| Formula | Space group | Case | Theory | Result |
|---|---|---|---|---|
| TiV$_2$Si$_2$C$_5$ | P3m1 | on the lattice of TiNb2Si2C5 | r²SCAN | electronic DOS in a window of about ±0.2 eV centered on the Fermi energy 0.487 states/eV per atom |
| ScAgPdIn | F$\bar{4}$3m | - | GGA-PBEsol | electronic DOS in a window of about ±0.2 eV centered on the Fermi energy 0.543 states/eV per atom; mean Fermi speed 5.211 10⁵ m/s; G$_{VRH}$ 34.76 GPa; Young's modulus (Voigt–Reuss–Hill average) 94.94 GPa; Poisson's ratio (Voigt–Reuss–Hill average) 0.366 |